First-principles data

gas-phase dissociation GaMe3(PMe3) → GaMe2(PMe3) + CH3 by PBE0-D3(BJ)//ωB97X-D3(BJ) (remark: not checked against measurements) => bond dissociation energy at 0 K 3.13 eV
unimolecular gas-phase decomposition of SiF2(OH)2 to SiF2(OH) + OH by ωB97M-V//ωB97X-D3(BJ) (remark: not checked against measurements) => bond dissociation energy at 0 K 5.95 eV
gas-phase bond fission of SnCl(NH2)2 yielding Sn(NH2)2 + Cl by B2GP-PLYP-D3(BJ)//ωB97X-D3(BJ) (remark: not checked against measurements) => bond dissociation energy at 0 K 1.98 eV
the gas-phase dissociation TaHF2 → TaHF + F by r2SCAN-D4//ωB97X-D3(BJ) (remark: not checked against measurements; a ground state's spin is unsure) => bond dissociation energy at 0 K 6.99 eV
gas-phase bond fission of CHClI2 yielding CHClI + I by PBE0-D3(BJ)//ωB97X-D3(BJ) (remark: not checked against measurements) => bond dissociation energy at 0 K 1.83 eV
unimolecular gas-phase decomposition of Co(CO)3 to Co(CO)2 + CO by CCSD(T)//ωB97X-D3(BJ) (remark: not checked against measurements; some of this molecule's thresholds have a large triples correction; spin-contaminated) => bond dissociation energy at 0 K 1.23 eV
gas-phase reaction Sr(allyl) → Sr + allyl by ωB97M-V//ωB97X-D3(BJ) (remark: not checked against measurements) => bond dissociation energy at 0 K 1.45 eV
unimolecular gas-phase decomposition of InCl(OH) to InCl + OH by CCSD(T)//ωB97X-D3(BJ) (remark: not checked against measurements) => bond dissociation energy at 0 K 1.59 eV
gas-phase dissociation Mo(allyl)(CO)2 → Mo(allyl)(CO) + CO by ωB97M-V//ωB97X-D3(BJ) (remark: not checked against measurements; a ground state's spin is unsure) => bond dissociation energy at 0 K 1.65 eV
gas-phase fragmentation of Mo(NH3) into atomic molybdenum and NH3 by B2GP-PLYP-D3(BJ)//ωB97X-D3(BJ) (remark: not checked against measurements; a ground state's spin is unsure) => bond dissociation energy at 0 K 0.26 eV
unimolecular gas-phase decomposition of MoCl5(AsH3) to MoCl5 + AsH3 by r2SCAN-D4//ωB97X-D3(BJ) (remark: not checked against measurements) => bond dissociation energy at 0 K 0.35 eV
unimolecular gas-phase decomposition of SiH3(CF3) to SiH3 + CF3 by PBE0-D3(BJ)//ωB97X-D3(BJ) (remark: not checked against measurements) => bond dissociation energy at 0 K 3.41 eV
gas-phase bond fission of RuOF2 yielding RuOF + F by PBE0-D3(BJ)//ωB97X-D3(BJ) (remark: not checked against measurements; a ground state's spin is unsure) => bond dissociation energy at 0 K 4.18 eV
fragmentation of InS into indium and sulfur atoms in the vapor phase by PBE0-D3(BJ)//ωB97X-D3(BJ) (remark: not checked against measurements) => bond dissociation energy at 0 K 3.09 eV
unimolecular gas-phase decomposition of RuH2(CO)2 to RuH2(CO) + CO by B2GP-PLYP-D3(BJ)//ωB97X-D3(BJ) (remark: not checked against measurements) => bond dissociation energy at 0 K 1.77 eV
gas-phase bond fission of AlH(NiPr2) yielding Al(NiPr2) + H by PBE0-D3(BJ)//ωB97X-D3(BJ) (remark: not checked against measurements) => bond dissociation energy at 0 K 1.76 eV
the gas-phase dissociation ZrI4 → ZrI3 + I by ωB97M-V//ωB97X-D3(BJ) (remark: not checked against measurements) => bond dissociation energy at 0 K 3.21 eV
the gas-phase dissociation SbEtCl2 → SbEtCl + Cl by CCSD(T)//ωB97X-D3(BJ) (remark: not checked against measurements) => bond dissociation energy at 0 K 3.46 eV
gas-phase dissociation RhCp(CO)(N2) → RhCp(CO) + N2 by r2SCAN-D4//ωB97X-D3(BJ) (remark: not checked against measurements; a ground state's spin is unsure) => bond dissociation energy at 0 K 1.32 eV
gas-phase dissociation IrCp(C2H4) → IrCp + C2H4 by CCSD(T)//ωB97X-D3(BJ) (remark: not checked against measurements) => bond dissociation energy at 0 K 2.97 eV
gas-phase bond fission of CrO2Cl yielding CrOCl + O by r2SCAN-D4//ωB97X-D3(BJ) (remark: not checked against measurements) => bond dissociation energy at 0 K 5.12 eV
gas-phase dissociation HfCl2(OEt) → HfCl(OEt) + Cl by B2GP-PLYP-D3(BJ)//ωB97X-D3(BJ) (remark: not checked against measurements; the spin-orbit correction may lower a closed shell slightly too much) => bond dissociation energy at 0 K 5.10 eV
gas-phase dissociation MeCpH → MeCp + H, parent molecule: 1-methylcyclopentadiene by PBE0-D3(BJ)//ωB97X-D3(BJ) (remark: not checked against measurements) => bond dissociation energy at 0 K 3.26 eV
the gas-phase dissociation AlMe2(OAc) → AlMe2 + OAc by ωB97M-V//ωB97X-D3(BJ) (remark: not checked against measurements) => bond dissociation energy at 0 K 6.16 eV